DFT results

B3LYP-D4/C-PCM with no outer waters gives the aqueous [Ir(NH₃)(H₂O)₅]4+ complex (doublet state, octahedral geometry) a d(Ir–NH3) of 2.061 Å, a shortest iridium–water bond length of 1.982 Å and a maximum Ir–O(water) bond length of 2.090 Å.